Simulation summary

Calculations on NiCu3Al6 [P3m1] with PBE yield a largest spin moment on one atom of 0.000 μB.
Calculations on MnSnTa2O8 [C2/m] (↑↓↑↓ spin stacking of (110) planes) with vdW-DF-cx yield a largest spin moment on one atom of 4.491 μB and an energy relative to the ferromagnetic start of -4.77 meV per Mn atom.
With RPBE, we obtain for Fe6TeSe5 [R3] (at 8 GPa) a largest spin moment on one atom of 2.490 μB.
Calculations on Li2FeC2O6 [P21/c] with PBE+U yield a largest spin moment on one atom of 3.750 μB.